DFT results

Task: estimate the HSE06-D3(BJ)//r2SCAN+rVV10 result for the reaction Mo(cht)(CO)3 → Mo(cht)(CO)2* + CO (Mo(cht)(CO)3 = tricarbonyl(cycloheptatriene)molybdenum) at a full inhibitor layer of butylphosphonic acid (bound by BuPO3H2 + OH* → PC4H10O3* + H2O; 5.4 per nm²) on amorphous Al2O3 with 7.2 OH per nm² (1.11 nm² cell) (remark: not checked against measurements; from a constrained structure, not a true saddle; one patch of a glass that a learned potential made; the reference layer relaxed to a lower form; the slab has a lower form).
Answer: transition-state energy (relative to the separated reactants) 13.11 eV, activation barrier (from the adsorbed state) 13.82 eV and shift of the transition-state energy by the inhibitor (inhibited less uninhibited surface, each at its best site) 12.84 eV

Q: What does ωB97M-V//ωB97X-D3(BJ) give for anion dissociation (IrOCl⁻ → IrO⁻ + Cl, gas phase) (remark: not checked against measurements; a ground state's spin is unsure)?
A: The dissociation energy at 0 K is 4.80 eV.

Task: estimate the one-shot HSE06 on r2SCAN+rVV10 orbitals and geometries result for a freestanding (001)-oriented rutile TiO2 (P42/mnm) film 10 cation layers thick (clean surface) (remark: not checked against measurements; these methods wrongly put other TiO2 phases below rutile).
Answer: energy relative to the bulk rutile (P42/mnm) phase 345.0 meV per cation

Task: estimate the r2SCAN+rVV10 result for a surface O atom (bonded to Si, and to Hf of the adsorbate; level with the adsorbate-free surface's top heavy atom; one of 2 alike) beside the adsorbed product of the step O-H* + O-HfCl3* → (O)2HfCl2* + HCl (earlier: HfCl4 binds at O-H and loses Cl as HCl) on (101) face of alpha-cristobalite SiO2 carrying 4.9 hydroxyls per square nanometre as single silanols (surface concentration Γ = 0.61 nm⁻²) (remark: the product may have lower forms).
Answer: bond length O-Si 1.62 Å and bond length O-Hf (to the adsorbate) 1.92 Å